DFT results

r²SCAN predicts that 3C-SiC (space group F-43m) (remark: signs depend on the cell's orientation) has a second-order non-linear optical coefficient d14 of 9.47 pm/V.
r²SCAN predicts that triclinic Ag2BaGeTeS3 (space group P1, No. 1) (remark: signs depend on the cell's orientation) has a second-order non-linear optical coefficient d22 of -29.6 pm/V, a second-order non-linear optical coefficient d11 of -17.1 pm/V, a second-order non-linear optical coefficient d31 of -16.1 pm/V, a second-order non-linear optical coefficient d33 of -15.2 pm/V, a second-order non-linear optical coefficient d32 of 13.7 pm/V and a second-order non-linear optical coefficient d23 of 13.2 pm/V.
r²SCAN predicts that orthorhombic NbLa3O7 (space group C2221, No. 20) (remark: signs depend on the cell's orientation) has a second-order non-linear optical coefficient d14 of 0.03 pm/V.